Computed values

SnPbMgS3 [No. 156]; DFT (PBEsol); K_0: 65 GPa
Sn3Al2Ba [No. 191]; r2SCAN meta-GGA (remark: doubtful); density of states within about 0.2 eV of the Fermi energy: 0.451 states/eV per atom
MgMoRh2 [Cmmm]; DFT (PBEsol); calculated electronic band gap: 0.00 eV
AlRu4Mo3 [No. 65]; SevenNet-0 (machine-learned potential); K_0: 269 GPa
ZrTiSe4 [P2/m], +3% biaxial strain in the (100) plane; rVV10 (remark: doubtful: the average over energy may be far from the value at the Fermi level itself, and can even change the other way); density of states within about 0.2 eV of the Fermi energy: 0.260 states/eV per atom
VMnIn2 [F-43m]; PBEsol+DMFT; maximum long-time d-shell magnetic moment in the paramagnetic phase: 3.638 Bohr magnetons; largest instantaneous d-shell magnetic moment: 3.746 Bohr magnetons
RhAlMo2 [No. 139]; DFT-LDA; formation energy per atom: -0.34 eV/atom
RhSrP [No. 187]; DFT-LDA; density of states within about 0.2 eV of the Fermi energy: 0.865 states/eV per atom
PbAlPt [No. 216]; DFT (PBEsol); formation energy per atom: -0.37 eV/atom
Sn2Si3 [Imm2]; r2SCAN meta-GGA; density of states within about 0.2 eV of the Fermi energy: 0.045 states/eV per atom
AuCs4Cl3 [No. 221]; r2SCAN meta-GGA; volume: 44.1 Å³ per atom
Mg3RbCsSiAs4 [No. 3]; r2SCAN meta-GGA; a: 6.122 angstrom; cell parameter along the b axis: 6.115 angstrom; c-axis lattice parameter: 8.011 angstrom; ρ: 3.678 g cm⁻³; nearest-neighbor distance averaged over all atoms: 2.757 angstrom; angle β between the conventional lattice vectors a and c: 111.3 degrees
AlAg [No. 67]; r²SCAN+SOC (remark: doubtful); density of states within about 0.2 eV of the Fermi energy: 0.231 states/eV per atom
Al3ZrHf2 [No. 65]; HSE06 hybrid DFT; calculated electronic band gap: 0.00 eV
GaIn2As2Sb [No. 164]; r²SCAN+SOC; formation energy per atom: -0.07 eV/atom
Li2O [No. 136], initialized in the P42/mnm phase; RPA@r²SCAN (remark: doubtful: it includes the strain energy of another functional's geometry); formation energy per atom: -1.97 eV/atom; vs observed: Li2O (anti-fluorite, Fm-3m): formation enthalpy = -142.6 kcal/mol (298 K)